Calculated properties

According to DFT (PBEsol), BaCaZn2Ge2 (space group P-3m1) (on the lattice of BaCaZn2Sn2) (remark: doubtful: it relaxed to a cell whose proportions differ from the given one's by over 8%; without LO-TO splitting) has an ω_max(Γ) of 171 1/cm. At the r²SCAN+D3(BJ) level, RbK2ScCl6 (space group R-3, #148) (uniaxially strained by +0.5% along [11-20]) (remark: without LO-TO splitting) shows an ω_max(Γ) of 289 1/cm. At the r2SCAN meta-GGA level, RbAg2AuS2 (space group C2/m, #12) ((010) plane strained biaxially by +0.8%) (remark: without LO-TO splitting) shows an ω_max(Γ) of 346 1/cm. At the MACE-MPA-0 (machine-learned potential) level, BaAu2SnO2Se2 (space group C2, #5) (remark: doubtful: it relaxed to a cell whose proportions differ from the given one's by over 8%; without LO-TO splitting) shows an ω_max(Γ) of 480 1/cm. At the DFT (PBEsol) level, tungsten trioxide (WO3) (space group Pbcm, #57) (uniaxially strained by +0.75% along [100]) (remark: without LO-TO splitting) shows an ω_max(Γ) of 1039 1/cm. According to DFT (PBEsol), Al3P2As (space group I-4m2, #119) (remark: without LO-TO splitting) has an ω_max(Γ) of 437 1/cm. At the DFT (PBEsol) level, silver nitrate (AgNO3) (space group R-3c, #167) (+1.5% shear, axes [0001] and [11-20]) (remark: without LO-TO splitting) shows an ω_max(Γ) of 1294 1/cm. At the HSE06 hybrid DFT level, ZnNbPt2 (space group P4/mmm, #123) (same cell size and shape as MgNbPt2) (remark: without LO-TO splitting) shows an ω_max(Γ) of 218 1/cm. According to DFT (PBEsol), Sc2MoSi5 (space group I4mm) (remark: without LO-TO splitting) has an ω_max(Γ) of 382 1/cm. At the r2SCAN meta-GGA level, SrRuO4F (space group C2/m, #12) (same cell size and shape as CaRuO4F) (remark: without LO-TO splitting) shows an ω_max(Γ) of 948 1/cm. According to MACE-MPA-0 (machine-learned potential), CsAuZnSe2 (space group Cmme, #67) (remark: without LO-TO splitting) has an ω_max(Γ) of 216 1/cm. According to SevenNet-0 (machine-learned potential), Sr2Sc3InO8 (space group Cm, #8) ((100) plane strained biaxially by +1.5%) (remark: without LO-TO splitting) has an ω_max(Γ) of 614 1/cm. According to HSE06 hybrid DFT, Cs2SrCaI2Br4 (space group I4/mmm) (on the lattice of Cs2SrMnI2Br4) (remark: without LO-TO splitting) has an ω_max(Γ) of 238 1/cm. According to HSE06 hybrid DFT, MgSnCl6 (space group R-3, #148) (remark: without LO-TO splitting) has an ω_max(Γ) of 317 1/cm. At the PET-OMAD-S (machine-learned potential) level, Mg6CdO7 (space group Immm) (remark: without LO-TO splitting) shows an ω_max(Γ) of 637 1/cm. At the SevenNet-0 (machine-learned potential) level, Nd2BiO2 (space group I4/mmm, #139) (remark: without LO-TO splitting) shows an ω_max(Γ) of 384 1/cm.